Simulation summary

orthorhombic Al2GaAs3 (Immm), (0 0 1) slab, film 22.4 angstroms in thickness by PBEsol → average nearest-neighbour interatomic distance 2.585 Å, film thickness (nucleus to nucleus) 20.93 Å, shortest nearest-neighbor distance 2.505 Å
orthorhombic ordered Hf0.5Ti0.5Si (Pmc2_1), (0 1 0) slab, film 10.2 angstroms in thickness by PBEsol → average nearest-neighbour interatomic distance 2.495 Å, film thickness (nucleus to nucleus) 9.254 Å, shortest nearest-neighbor distance 2.371 Å
orthorhombic CoFeMn (Fmm2), (1 0 0) slab, film 6.8 angstroms in thickness by PBEsol → average nearest-neighbour interatomic distance 2.361 Å, film thickness (nucleus to nucleus) 5.858 Å, shortest nearest-neighbor distance 2.291 Å
orthorhombic TiGeSi (Fdd2), (1 1 0) slab, film 4.2 angstroms in thickness by PBEsol → average nearest-neighbour interatomic distance 2.527 Å, film thickness (nucleus to nucleus) 3.076 Å, shortest nearest-neighbor distance 2.510 Å
rock-salt SrO, (1 1 0) slab, film 5.4 angstroms in thickness by LDA → average nearest-neighbour interatomic distance 2.458 Å, film thickness (nucleus to nucleus) 3.417 Å, shortest nearest-neighbor distance 2.438 Å
orthorhombic NiFeB (Fmmm), (1 1 0) slab, film 3.6 angstroms in thickness by PBEsol → average nearest-neighbour interatomic distance 1.963 Å, film thickness (nucleus to nucleus) 2.538 Å, shortest nearest-neighbor distance 1.824 Å
trigonal B2NP (P3m1), (11-20) slab, film 10.1 angstroms in thickness by PBEsol → average nearest-neighbour interatomic distance 1.634 Å, film thickness (nucleus to nucleus) 9.421 Å, shortest nearest-neighbor distance 1.446 Å
cubic Ag (Fm-3m), (1 1 1) slab, film 21.5 angstroms in thickness by PBE → average nearest-neighbour interatomic distance 2.920 Å, film thickness (nucleus to nucleus) 19.06 Å, shortest nearest-neighbor distance 2.915 Å